SrPbBi4O8 [Cm] was studied in DFT-LDA (remark: doubtful: it includes the strain energy of another functional's geometry), where its formation energy equals -1.63 eV/atom. Ag3LaZr2 [#123] was studied in r2SCAN+rVV10 (remark: doubtful: it includes the strain energy of another functional's geometry), where its formation energy equals -0.04 eV/atom. In4CdS3 [P2/c] was studied in HSE (remark: doubtful: it includes the strain energy of another functional's geometry), where its formation energy equals -0.29 eV/atom. Within DFT-LDA, VNi [#38] (remark: doubtful: it includes the strain energy of another functional's geometry) is found to have a formation energy of -0.13 eV/atom.